At the DFT-PBE level, VNbN₂ [P6̄m2] (remark: doubtful) shows a density of electronic states g(E) within roughly 0.2 eV on either side of the Fermi level of 0.148 states/eV per atom.

According to DFT-PBEsol, TiNbN₂ [P4/mmm] has a density of electronic states g(E) within roughly 0.2 eV on either side of the Fermi level of 0.443 states/eV per atom and a Fermi-surface average of v_F of 8.018 10⁵ m/s.

According to DFT (r2SCAN), Zr4MoC5 [R-3m] has a density of electronic states g(E) within roughly 0.2 eV on either side of the Fermi level of 0.216 states/eV per atom.

According to DFT (r2SCAN), Ge₄PbC₃ [P3m1] (in the unit cell of Ge₄SnC₃) has a density of electronic states g(E) within roughly 0.2 eV on either side of the Fermi level of 0.200 states/eV per atom.

At the DFT-PBEsol level, Ti2NiCu [P4/mmm] shows a density of electronic states g(E) within roughly 0.2 eV on either side of the Fermi level of 1.405 states/eV per atom and a Fermi-surface average of v_F of 2.323 10⁵ m/s.

According to MS2, SnAsGe₂ [Pmm2] (pressurized to 4 GPa) (remark: doubtful) has a density of electronic states g(E) within roughly 0.2 eV on either side of the Fermi level of 0.372 states/eV per atom.

According to DFT (r2SCAN), CSi₃ [Fmm2] has a density of electronic states g(E) within roughly 0.2 eV on either side of the Fermi level of 0.246 states/eV per atom and a Fermi-surface average of v_F of 6.414 10⁵ m/s.

At the PBE+D3(BJ) level, Bi2Te [P4/nmm] shows a density of electronic states g(E) within roughly 0.2 eV on either side of the Fermi level of 0.599 states/eV per atom.

At the SCAN level, Ca2NbSnO6 [I4/m] shows a density of electronic states g(E) within roughly 0.2 eV on either side of the Fermi level of 0.582 states/eV per atom.

According to DFT-PBEsol, NiCoFe [Imm2] (in the unit cell of FeCoPt) has a density of electronic states g(E) within roughly 0.2 eV on either side of the Fermi level of 1.405 states/eV per atom, a Fermi-surface average of v_F of 2.115 10⁵ m/s, a near-E_F spin polarization of -76.04 %, a largest local spin magnetic moment μ_spin of 2.753 μB, a direction-averaged Drude plasma frequency of 5.661 eV and a ρ_0λ averaged over transport directions of 7.840 10⁻¹⁶ Ω m².

According to LDA (VWN), ZrHf₄CN₄ [R3m] (ε_[11̄00] = +2.4%, uniaxial) has a density of electronic states g(E) within roughly 0.2 eV on either side of the Fermi level of 0.305 states/eV per atom.

At the DFT (r2SCAN) level, ReSnTe₄ [P2/m] shows a density of electronic states g(E) within roughly 0.2 eV on either side of the Fermi level of 0.439 states/eV per atom.

At the LDA (VWN) level, NiNbSi [F4̄3m] shows a density of electronic states g(E) within roughly 0.2 eV on either side of the Fermi level of 0.900 states/eV per atom and a Fermi-surface average of v_F of 3.225 10⁵ m/s.

According to DFT-PBEsol, Cu₅Gd [P6/mmm] (ε_[112̄0] = -1%, uniaxial) has a density of electronic states g(E) within roughly 0.2 eV on either side of the Fermi level of 0.595 states/eV per atom, a near-E_F spin polarization of 3.43 %, a largest local spin magnetic moment μ_spin of 6.826 μB, a strain-induced change in total energy of 0.538 meV per atom and a uniaxial normal stress (compression negative) of -1.065 GPa.

At the DFT-PBEsol level, Mg₃Sr [P6₃/mmc] shows a density of electronic states g(E) within roughly 0.2 eV on either side of the Fermi level of 0.714 states/eV per atom.

At the DFT (LDA) level, HfWSe₂Te₂ [P6̄m2] (in the unit cell of WMoSe₂Te₂) shows a density of electronic states g(E) within roughly 0.2 eV on either side of the Fermi level of 0.666 states/eV per atom.

At the DFT-PBE level, Au3Ag2In2Sn3 [C2/m] shows a density of electronic states g(E) within roughly 0.2 eV on either side of the Fermi level of 0.382 states/eV per atom.

According to RPBE, AlTc₂ [I4/mmm] has a density of electronic states g(E) within roughly 0.2 eV on either side of the Fermi level of 0.542 states/eV per atom and a Fermi-surface average of v_F of 4.347 10⁵ m/s.

According to LAK, WC-type niobium nitride (ε_biax = +3% in the (0001) plane, all other strains zero) has a density of electronic states g(E) within roughly 0.2 eV on either side of the Fermi level of 0.073 states/eV per atom.

According to DFT-PBE, AlAgRuW [F4̄3m] (in the unit cell of TaRuAgAl) (remark: doubtful) has a density of electronic states g(E) within roughly 0.2 eV on either side of the Fermi level of 0.344 states/eV per atom.

According to DFT-PBE, CoMnVSc [P4mm] (remark: doubtful) has a density of electronic states g(E) within roughly 0.2 eV on either side of the Fermi level of 0.433 states/eV per atom.

At the DFT-PBE level, HfMoRu2N2 [P4mm] shows a density of electronic states g(E) within roughly 0.2 eV on either side of the Fermi level of 0.805 states/eV per atom.

At the DFT (LDA) level, TiSSe [P3m1] shows a density of electronic states g(E) within roughly 0.2 eV on either side of the Fermi level of 0.268 states/eV per atom and a Fermi-surface average of v_F of 3.702 10⁵ m/s.

According to DFT-PBE, Co₆MoW [P6̄m2] (ε_[112̄0] = -1.5%, uniaxial) has a density of electronic states g(E) within roughly 0.2 eV on either side of the Fermi level of 0.730 states/eV per atom, a near-E_F spin polarization of -12.27 %, a largest local spin magnetic moment μ_spin of 0.386 μB, a strain-induced change in total energy of 3.407 meV per atom and a uniaxial normal stress (compression negative) of -6.124 GPa.

According to DFT (LDA), Sn₃CdO₄ [Pmm2] (pressurized to 1.5 GPa) (remark: doubtful) has a density of electronic states g(E) within roughly 0.2 eV on either side of the Fermi level of 0.125 states/eV per atom.

According to DFT-PBEsol, TlH2F [P4/mmm] (on the lattice of InH2F) has a density of electronic states g(E) within roughly 0.2 eV on either side of the Fermi level of 0.082 states/eV per atom.

At the DFT-PBE level, AgCo [P6̄m2] (under uniaxial strain of -3.6% in the [11̄00] direction, other dimensions fixed) shows a density of electronic states g(E) within roughly 0.2 eV on either side of the Fermi level of 1.027 states/eV per atom, a Fermi-surface average of v_F of 3.218 10⁵ m/s, a near-E_F spin polarization of -72.22 % and a largest local spin magnetic moment μ_spin of 1.764 μB.

At the DFT-PBEsol level, α-tin [Fd3̄m] (-0.75% biaxial strain parallel to (001)) shows a density of electronic states g(E) within roughly 0.2 eV on either side of the Fermi level of 0.069 states/eV per atom, a strain-induced change in total energy of 0.710 meV per atom and a half-trace of the in-plane stress tensor (compression negative) of -0.448 GPa.

At the DFT (LDA) level, titanium [Fm3̄m] shows a density of electronic states g(E) within roughly 0.2 eV on either side of the Fermi level of 1.765 states/eV per atom and a Fermi-surface average of v_F of 3.381 10⁵ m/s.

At the DFT-PBEsol level, W₂GeSi₃ [Amm2] (ε_biax = +3% in the (100) plane, all other strains zero) shows a density of electronic states g(E) within roughly 0.2 eV on either side of the Fermi level of 0.163 states/eV per atom, a strain-induced change in total energy of 39.80 meV per atom and a half-trace of the in-plane stress tensor (compression negative) of 14.72 GPa.

At the DFT-PBE level, IrPd₅GeSi₂ [Amm2] (ε_biax = +3% in the (010) plane, all other strains zero) shows a density of electronic states g(E) within roughly 0.2 eV on either side of the Fermi level of 0.379 states/eV per atom, a strain-induced change in total energy of 21.78 meV per atom and a half-trace of the in-plane stress tensor (compression negative) of 7.414 GPa.

According to DFT-PBE, a two-dimensional crystal of Ge₃S₅Te has a density of electronic states g(E) within roughly 0.2 eV on either side of the Fermi level of 0.202 states/eV per atom.